Within r²SCAN+rVV10, one H2 molecule on suspended single-layer hexagonal BN containing an 16-atom vacancy of four rings fused as in pyrene, with 10 edge atoms each passivated by a single H (the relaxed defect's two sides differ, and one is called the upper, in its physisorption well on the upper side) is found to have a height of its centre of mass above the sheet's mid-plane of 0.05 Å, an in-plane radial distance r of the center of mass from the defect center of 1.01 Å, an acute angle between the molecule's axis and the sheet's normal of 13 °, a net Bader charge on the molecule of 0.00 e, a r_min between molecular H and sheet H of 2.69 Å and an intramolecular H–H distance of 0.745 Å.